First-principles data

compound	symmetry	system	method	remark	result	lab value
Al2AsGaIn2Sb4	Imm2	-	PBEsol	without LO-TO splitting	highest optical phonon frequency at Γ 311 1/cm	-
BaBrCa2I5	Cm	-	HSE06	doubtful: it includes the strain energy of another functional's geometry	mixing enthalpy with respect to P-31m BaCa2Br6 and P-31m BaCa2I6 2.331 meV atom⁻¹	-
Nb2Hf2GeSi	P4mm	-	HSE06	-	ΔHf -0.34 eV atom⁻¹	-
Al3Ga2InP6	P3m1	-	PBEsol	-	elastic constant C13 41.40 GPa; elastic constant C33 171.7 GPa; elastic constant C44 34.85 GPa; Poisson's ratio (Voigt–Reuss–Hill average) 0.275; estimated Vickers hardness (empirical correlation) 6.546 GPa; aggregate compressional wave velocity VP 6.397 km s⁻¹	-
YSi2	I4/mmm	-	PBEsol	-	theoretical density 3.856 g/cm^3; average distance from each atom to its closest neighbor 2.432 Å; a 3.987 Å; cell length c 7.861 Å; average distance from the Si site to the atoms in its nearest-neighbour shell 2.243 Å	YSi2 (phase not stated): density = 4.35 g/cm³ (pycnometry)
Ag2SbGaO4	P-3m1	-	WC	doubtful: it includes the strain energy of another functional's geometry	ΔHf -0.87 eV atom⁻¹	-
Al3GaP3Sb	Amm2	-	r2SCAN+SOC	-	ΔHf -0.53 eV atom⁻¹	-
D03 Fe3Ga	Fm-3m	+4.5% shear strain between [001] and [110]	LDA	-	net magnetization 1.48 μ_B/atom	-